DFT results

GFN1-xTB (tight binding) gives monoclinic ordered MoS0.25Se1.75 in Cm (-0.8% uniaxial strain along [010]) (remark: doubtful: it relaxed to a cell whose proportions differ from the given one's by over 8%) a CBM effective mass of 1.07 m0.

DFT-PBEsol gives rhombohedral Zn2Cd5SSe6 in R3m (+1.5% biaxial strain in the (10-10) plane) a CBM effective mass of 0.06 m0.

DFT-r2SCAN predicts that trigonal Sc2LuLaO6 in P-3m1 has a CBM effective mass of 0.92 m0.

LAK predicts that NaInO2 in R-3m (+2% uniaxial strain along [11-20], other dimensions held) has a CBM effective mass of 0.30 m0.

DFT-PBE gives orthorhombic SnAl2O5 in Cmcm a CBM effective mass of 0.38 m0.

r2SCAN+rVV10 predicts that orthorhombic sulfuric acid in P212121 has a CBM effective mass of 0.54 m0.

MS2 gives cubic PbTlBr3 in Pm-3m a CBM effective mass of 0.63 m0.

DFT (LDA) predicts that trigonal AlGaCu2O4 in P-3m1 (+0.5% uniaxial strain along [11-20]) has a CBM effective mass of 0.55 m0.

DFT-r2SCAN gives B1 silver chloride (+2.4% biaxial strain in the (111) plane, other dimensions held) a CBM effective mass of 0.29 m0. As measured, unstrained AgCl (Fm-3m) has an electron mass of 0.43 m_e (polaron mass, cyclotron resonance).

DFT (LDA) predicts that Ga4Al2SbPAs4 in C2 (-1% biaxial strain in the (001) plane) has a CBM effective mass of 0.05 m0.

DFT-PBEsol predicts that hexagonal dipotassium disulfide in P63/mmc has a CBM effective mass of 0.61 m0.

rSCAN gives monoclinic HfGe2Si3N8 in C2 (-3% biaxial strain in the (001) plane, other dimensions held) a CBM effective mass of 0.52 m0.

DFT-PBEsol gives anatase titanium dioxide in I41/amd a CBM effective mass of 0.56 m0. Measurements on TiO2 (I41/amd) find an electron mass of 1 m_e (anatase, single crystal).

DFT-PBEsol predicts that NaLaAsI in P4/mmm (remark: doubtful: the gap is so narrow that the bands may be inverted) has a CBM effective mass of 0.12 m0.

revPBE+D3(BJ) predicts that rock-salt LiCl in Fm-3m (at 3 GPa) has a CBM effective mass of 0.43 m0.

DFT (LDA) gives monoclinic Na6SiWO8 in P2 (+0.5% biaxial strain in the (100) plane) a CBM effective mass of 3.34 m0.

rSCAN gives orthorhombic SnGeSi2O8 in Immm a CBM effective mass of 0.33 m0.

DFT-PBEsol predicts that orthorhombic WSnO5 in Pmn21 has a CBM effective mass of 0.64 m0.

RPBE gives trigonal Mn2MgTe3 in P-3m1 (remark: doubtful: the gap is so narrow that the bands may be inverted) a CBM effective mass of 0.65 m0.

DFT-PBEsol predicts that tetragonal ordered Cd0.2Mg0.8O in I-4m2 (+1.6% biaxial strain in the (001) plane, other dimensions held) has a CBM effective mass of 0.33 m0.

GLLB-SC gives YAgSTe in Pmm2 (-1% biaxial strain in the (001) plane) a CBM effective mass of 0.44 m0.

GLLB-SC predicts that cubic In4HgMgS8 in F-43m (+4.5% biaxial strain in the (110) plane) has a CBM effective mass of 0.11 m0.

DFT-PBEsol predicts that hexagonal SrKCO3F in P-6m2 has a CBM effective mass of 0.59 m0.

DFT-PBE gives tetragonal AlScLa2O6 in P4/mmm (at 8 GPa) a CBM effective mass of 0.61 m0.